Computed values

Q: What does DFT-r2SCAN give for La6CuSb2 [Imm2] (no spin)?
A: The cell volume per atom is 31.2 Å³ per atom.

Task: estimate the DFT-r2SCAN result for LuO19Ta7 [#188].
Answer: B_0 202 GPa

Q: What does DFT-r2SCAN give for the (10-12) B3Ir2 surface [#194]?
A: The surface energy γ is 1.87 J/m².

Q: What does DFT-r2SCAN give for SiB [P63/mmc]?
A: The formation energy from the elements is 0.74 eV per atom.

Q: What does r²SCAN+U give for BiFeO6SrTi [#7]?
A: The modulus of rigidity (G) is 64.9 GPa and the elastic modulus (E) is 167 GPa.

Task: estimate the DFT-r2SCAN result for D019 Co3Pt.
Answer: average Pt 4f7/2 screening shift 0.52 eV

Task: estimate the r²SCAN+U+rVV10 result for CuNi4O5 [#2].
Answer: B_0 211 GPa

Q: What does derived from AMSET without the carriers' screening of phonons (r²SCAN's bands fitted to HSE06's, with spin-orbit coupling), and from the phonons' Boltzmann equation (r²SCAN) give for La3Au3Bi3As [R3c] (temperature: 300)?
A: The peak p-type ZT at 900 K with the lattice thermal conductivity scaled from 300 K is 2.53.